DFT results

monoclinic TiZrGeSi3(100) surface (C2, monoclinic) (8.7 Å slab) was studied in WC, where its work function equals 3.89 eV.
tetragonal Sn4CuCo(101) surface (P4/mmm, tetragonal) (14.4 Å slab) was studied in HSE12s (remark: doubtful: the cells may be in different spin or electronic states, so their differences needn't come from the stated change), where its work function equals 4.41 eV.